When the complex formed by N on a lattice site and Sn on a lattice site in germanium (spin state with total moment 1 μB for defect charge 0 and 0 μB for defect charge -1) is calculated with DD-r²SCAN (remark: one vibration describes it poorly; from an extrapolated curve; such values missed their lab check), the Huang–Rhys factor for lattice relaxation after the charge-state change -1 → 0, evaluated in charge state 0 is 22.
When F on O's site next to a vacancy of O in HfSiO4 [I41/amd] (charge 0, spin 1/2, about Cs symmetry, nucleus: Hf with 1 F at 2.06 Å and 7 O at 2.07 to 2.29 Å, 4.36 Å from the atom with the most spin) is calculated with r²SCAN on HSE06 geometries (remark: hardly checked against measurements for such a metal; this charge is never the stable one; the orbital term is left out, and may be large; the isotropic part lacks core polarization), the isotropic component of the ¹⁷⁷Hf hyperfine tensor is 17.4 MHz and the ¹⁷⁷Hf anisotropic hyperfine parameter b (A∥ = a + 2b) is 1.04 MHz.
When a random distribution of silicon vacancies in lanthanum disilicide [#141] (concentration 9% on the silicon sublattice, 6.2 per 100 sites overall, frozen ions, orientationally averaged) is calculated with PBEsol + Kubo-Greenwood (remark: from only one cell), the electrical resistivity in the T → 0 limit is 88.4 uOhm cm and the concentration-normalised residual resistivity of the defects is 14 μΩ cm per % of sites.
When gaseous YCl3(PMe3)⁻ (doublet, anion of: trichloro(trimethylphosphine)yttrium) is calculated with ωB97X-D3(BJ), the shortest center-to-ligand Y-Cl distance is 2.532 angstrom, the maximum centre-to-ligand Y–Cl distance is 2.552 angstrom, the d(Y–P) is 2.837 angstrom, the narrowest Cl–Y–Cl angle is 109 degrees, the ∠(Cl–Y–Cl)_max is 117 degrees and the minimum bond angle θ(Cl–Y–P) is 78 degrees.